First-principles data

Q: What does DFT (LDA) give for L10 NiPt in P4/mmm, tetragonal (remark: doubtful: it includes the strain energy of another functional's geometry)?
A: The enthalpy of mixing ΔH<sub>mix</sub> with respect to pure Fm-3m nickel and Fm-3m platinum is -74.26 meV atom⁻¹.

Task: estimate the DFT-PBE result for L12 NiPt3 in Pm-3m (remark: doubtful: it includes the strain energy of another functional's geometry).
Answer: enthalpy of mixing ΔH<sub>mix</sub> with respect to pure Fm-3m nickel and Fm-3m platinum -64.36 meV atom⁻¹